{"compound": "a 3-atom Al cluster on monolayer 1T-PtSe2", "system": "lowest form found, unreacted with the surface", "method": "r²SCAN+rVV10", "remark": "this method missed its lab check; rests on an intact structure that is metastable against reacting with the surface", "energy per atom to break the cluster up completely into isolated adatoms on the surface [eV]": 0.33, "adatom detachment energy (one atom, final state an isolated adatom) [eV]": 0.80, "formation energy per atom relative to the bulk metal [eV]": 1.39, "cluster binding energy per atom with respect to atoms in vacuum (> 0 if bound) [eV]": 2.35}
{"compound": "3-atom W cluster on single-layer hexagonal BN", "system": "lowest-lying isomer found, unreacted with the support", "method": "rev-vdW-DF2", "remark": "the same calculation in r2SCAN+rVV10 missed its lab check; a cluster changed between flat and heaped in this method", "energy per atom to break the cluster up completely into isolated adatoms on the surface [eV]": 3.60, "adatom detachment energy (one atom, final state an isolated adatom) [eV]": 5.56, "formation energy per atom relative to the bulk metal [eV]": 4.78, "cluster binding energy per atom with respect to atoms in vacuum (> 0 if bound) [eV]": 3.95}
{"compound": "a 4-atom Al cluster on bare tetragonal W2N(001), of the β-Mo2N type", "system": "lowest form found, unreacted with the surface", "method": "RPBE", "remark": "the same calculation in r2SCAN+rVV10 missed its lab check; the surface is metastable, as it has a lower form", "energy per atom to break the cluster up completely into isolated adatoms on the surface [eV]": 0.05, "adatom detachment energy (one atom, final state an isolated adatom) [eV]": 0.07, "formation energy per atom relative to the bulk metal [eV]": -0.52, "cluster binding energy per atom with respect to atoms in vacuum (> 0 if bound) [eV]": 3.68, "fragmentation energy into adsorbed clusters of 2 and 2 atoms [eV]": 0.55}
{"compound": "supported Pt_5 cluster on bare β-phase Si3N4(0001)", "system": "lowest-lying isomer found, unreacted with the support", "method": "DFT (PBEsol)", "remark": "the same calculation in r2SCAN+rVV10 missed its lab check; the surface is metastable, as it has a lower form", "energy per atom to break the cluster up completely into isolated adatoms on the surface [eV]": -0.12, "adatom detachment energy (one atom, final state an isolated adatom) [eV]": -0.30, "formation energy per atom relative to the bulk metal [eV]": 0.45, "fragmentation energy into adsorbed clusters of 3 and 2 atoms [eV]": -0.95}
{"compound": "cluster of 4 W atoms on the clean (100) surface of distorted cubic TaN", "system": "lowest-lying isomer found, unreacted with the support", "method": "RPBE", "remark": "the same calculation in r2SCAN+rVV10 missed its lab check; rests on an intact structure that is metastable against reacting with the surface; a soft, vacancy-free slab, unlike the real crystal", "energy per atom to break the cluster up completely into isolated adatoms on the surface [eV]": 1.69, "adatom detachment energy (one atom, final state an isolated adatom) [eV]": 2.97, "formation energy per atom relative to the bulk metal [eV]": 2.24, "cluster binding energy per atom with respect to atoms in vacuum (> 0 if bound) [eV]": 5.41, "fragmentation energy into adsorbed clusters of 2 and 2 atoms [eV]": 3.04}
{"compound": "cluster of 4 Pt atoms on Pt(111)", "system": "lowest-lying isomer found, unreacted with the support", "method": "RPBE", "remark": "the same calculation in r2SCAN+rVV10 missed its lab check", "energy per atom to break the cluster up completely into isolated adatoms on the surface [eV]": 0.27, "adatom detachment energy (one atom, final state an isolated adatom) [eV]": 0.26, "formation energy per atom relative to the bulk metal [eV]": 0.68, "cluster binding energy per atom with respect to atoms in vacuum (> 0 if bound) [eV]": 4.15, "fragmentation energy into adsorbed clusters of 2 and 2 atoms [eV]": 0.62}
{"compound": "a 3-atom Ru cluster on Cu(100)", "system": "lowest form found, unreacted with the surface", "method": "r²SCAN+rVV10", "remark": "this method missed its lab check", "energy per atom to break the cluster up completely into isolated adatoms on the surface [eV]": 0.84, "adatom detachment energy (one atom, final state an isolated adatom) [eV]": 1.20, "formation energy per atom relative to the bulk metal [eV]": 1.98, "cluster binding energy per atom with respect to atoms in vacuum (> 0 if bound) [eV]": 4.69}
{"compound": "a 6-atom Mn cluster on Ru(0001)", "system": "lowest form found, unreacted with the surface", "method": "DFT (PBEsol)", "remark": "the same calculation in r2SCAN+rVV10 missed its lab check; a larger cell may hold a lower, longer shape", "energy per atom to break the cluster up completely into isolated adatoms on the surface [eV]": 0.24, "adatom detachment energy (one atom, final state an isolated adatom) [eV]": 0.40, "cluster binding energy per atom with respect to atoms in vacuum (> 0 if bound) [eV]": 4.23, "fragmentation energy into adsorbed clusters of 4 and 2 atoms [eV]": 0.68, "fragmentation energy into adsorbed clusters of 3 and 3 atoms [eV]": 0.56}
{"compound": "Ti_6 on bare Si(100)-p(2×2) featuring buckled surface dimers, no passivation", "system": "lowest-lying isomer found, unreacted with the support", "method": "HSE06+D3(BJ)//r²SCAN+rVV10", "remark": "the same calculation in r2SCAN+rVV10 missed its lab check; an atom lies within the surface; a larger cell may hold a lower, longer shape; rests on an intact structure that is metastable against reacting with the surface; the program warned about an electronic state; the flat form isn't level", "energy per atom to break the cluster up completely into isolated adatoms on the surface [eV]": 0.16, "cluster binding energy per atom with respect to atoms in vacuum (> 0 if bound) [eV]": 4.69, "fragmentation energy into adsorbed clusters of 4 and 2 atoms [eV]": 0.42}
{"compound": "adsorbed Cu cluster of size n = 5 on Ti(0001)", "system": "lowest-lying isomer found, unreacted with the support", "method": "r²SCAN+rVV10", "remark": "this method missed its lab check; a larger cell may hold a lower, longer shape; the slab's magnetism may be an artefact", "energy per atom to break the cluster up completely into isolated adatoms on the surface [eV]": 0.36, "adatom detachment energy (one atom, final state an isolated adatom) [eV]": 0.48, "formation energy per atom relative to the bulk metal [eV]": 0.16, "cluster binding energy per atom with respect to atoms in vacuum (> 0 if bound) [eV]": 3.97, "fragmentation energy into adsorbed clusters of 3 and 2 atoms [eV]": 0.45}
{"compound": "a 3-atom Pt cluster on bare TiN(100)", "system": "lowest form found, unreacted with the surface", "method": "RPBE", "remark": "the same calculation in r2SCAN+rVV10 missed its lab check", "energy per atom to break the cluster up completely into isolated adatoms on the surface [eV]": 0.51, "adatom detachment energy (one atom, final state an isolated adatom) [eV]": 1.08, "formation energy per atom relative to the bulk metal [eV]": 0.89, "cluster binding energy per atom with respect to atoms in vacuum (> 0 if bound) [eV]": 3.94}
{"compound": "cluster of 2 Ag atoms on Ag(111)", "system": "lowest-lying isomer found, unreacted with the support", "method": "r²SCAN+rVV10", "remark": "this method missed its lab check", "energy per atom to break the cluster up completely into isolated adatoms on the surface [eV]": 0.07, "adatom detachment energy (one atom, final state an isolated adatom) [eV]": 0.14, "formation energy per atom relative to the bulk metal [eV]": 0.70, "cluster binding energy per atom with respect to atoms in vacuum (> 0 if bound) [eV]": 2.47}
{"compound": "Bi_6/α-Al2O3(0001) (clean surface)", "system": "lowest-lying isomer found, unreacted with the support", "method": "HSE06+D3(BJ)//r²SCAN+rVV10", "remark": "the same calculation in r2SCAN+rVV10 missed its lab check", "energy per atom to break the cluster up completely into isolated adatoms on the surface [eV]": 1.47, "cluster binding energy per atom with respect to atoms in vacuum (> 0 if bound) [eV]": 2.52, "fragmentation energy into adsorbed clusters of 4 and 2 atoms [eV]": 0.91}
{"compound": "supported Ni_2 cluster on a single layer of WS2", "system": "lowest-lying isomer found, unreacted with the support", "method": "DFT (PBEsol)", "remark": "the same calculation in r2SCAN+rVV10 missed its lab check", "energy per atom to break the cluster up completely into isolated adatoms on the surface [eV]": 0.05, "adatom detachment energy (one atom, final state an isolated adatom) [eV]": 0.10, "formation energy per atom relative to the bulk metal [eV]": 1.61, "cluster binding energy per atom with respect to atoms in vacuum (> 0 if bound) [eV]": 3.85}
{"compound": "adsorbed Ta cluster of size n = 6 on W(110)", "system": "lowest-lying isomer found, unreacted with the support", "method": "r²SCAN+rVV10", "remark": "this method missed its lab check", "energy per atom to break the cluster up completely into isolated adatoms on the surface [eV]": 0.62, "adatom detachment energy (one atom, final state an isolated adatom) [eV]": 1.01, "formation energy per atom relative to the bulk metal [eV]": 0.29, "cluster binding energy per atom with respect to atoms in vacuum (> 0 if bound) [eV]": 8.01, "fragmentation energy into adsorbed clusters of 4 and 2 atoms [eV]": 1.19, "fragmentation energy into adsorbed clusters of 3 and 3 atoms [eV]": 1.20}
{"compound": "a 2-atom Mo cluster on α-cristobalite SiO2(101) with 4.9 F per nm²", "system": "lowest form found, unreacted with the surface", "method": "DFT (PBEsol)", "remark": "the same calculation in r2SCAN+rVV10 missed its lab check; rests on an intact structure that is metastable against reacting with the surface", "energy per atom to break the cluster up completely into isolated adatoms on the surface [eV]": 2.33, "adatom detachment energy (one atom, final state an isolated adatom) [eV]": 4.65}